{"compound": "trigonal MgZn₅S₄Se₂", "space_group": "P3m1", "method": "r²SCAN", "hole mass (harmonic mean over directions) [m_e]": 0.459}
{"compound": "B3 beryllium selenide", "system": "(111)-plane biaxial strain: -3%", "method": "DFT-LDA", "hole mass (harmonic mean over directions) [m_e]": 0.339}
{"compound": "cubic LiScRhSb", "space_group": "F4̄3m", "method": "r²SCAN", "hole mass (harmonic mean over directions) [m_e]": 0.329, "shear modulus (Hill average) [GPa]": 60.49, "Young's modulus (Hill average) [GPa]": 154.7, "elastic constant C11 [GPa]": 166.5, "elastic constant C12 [GPa]": 91.56}
{"compound": "rhombohedral AgNCO", "space_group": "R3m", "system": "at the lattice parameters of NaNCO", "method": "mBJ", "remark": "doubtful", "hole mass (harmonic mean over directions) [m_e]": 1.587}
{"compound": "YSeCl", "space_group": "Pmmn", "system": "on the lattice of YSCl", "method": "MGGAC", "remark": "doubtful", "hole mass (harmonic mean over directions) [m_e]": 0.699}
{"compound": "C8H18N2Se4", "space_group": "C2/m", "method": "rVV10", "remark": "doubtful", "hole mass (harmonic mean over directions) [m_e]": 2.398}
{"compound": "hexagonal In₂CN₂O₂", "space_group": "P6₃/mmc", "method": "GAM", "remark": "doubtful", "hole mass (harmonic mean over directions) [m_e]": 1.629}
{"compound": "LiTiIrSn", "space_group": "F-43m", "method": "DFT-LDA", "hole mass (harmonic mean over directions) [m_e]": 0.798, "shear modulus (Hill average) [GPa]": 76.23, "Young's modulus (Hill average) [GPa]": 198.7, "elastic constant C11 [GPa]": 230.8, "elastic constant C12 [GPa]": 136.9}